Computed values

hafnium tantalum lead boride Hf₃TaPb₂B₆ (No. 156)
functional: r2SCAN
energy of formation: -0.70 eV per atom

tristrontium diarsenate (No. 166)
functional: r²SCAN+rVV10
energy of formation: -2.58 eV per atom
measured: formation enthalpy -761 kcal/mol (precipitated)

indium gallium aluminum antimonide In₂GaAl₉Sb₁₂ (No. 6)
functional: r²SCAN+rVV10
energy of formation: -0.22 eV per atom

zirconium silicon selenide (No. 129)
functional: PBEsol
energy of formation: -1.18 eV per atom

BaIr3O6 (C2/m)
functional: r2SCAN
energy of formation: -1.23 eV per atom

Ca2Sb (I4/mmm)
functional: r²SCAN+rVV10
energy of formation: -1.07 eV per atom

Bi2Te2S (R-3m)
functional: HSE06+D3
energy of formation: -0.32 eV per atom

calcium selenide CaSe₂ (No. 205)
functional: r²SCAN+rVV10
energy of formation: -1.46 eV per atom

TcTe₇S₄O₂₇Cl (No. 1)
functional: r²SCAN+rVV10
energy of formation: -1.23 eV per atom

ordered In₃AsSe₂.₅S₀.₅ (No. 6)
functional: r²SCAN+rVV10
energy of formation: -0.55 eV per atom

strontium lead copper oxide Sr₇PbCu₁₆O₂₄ (No. 47)
functional: r²SCAN+U
energy of formation: -1.50 eV per atom

thallium lead fluoride TlPbF₃ (No. 62)
functional: HSE06
energy of formation: -2.10 eV per atom